HSE06@PBE run on Ga2AlP2As(11-20) surface [No. 156], 5.9 Å thick film finished: ionization potential = 5.8 eV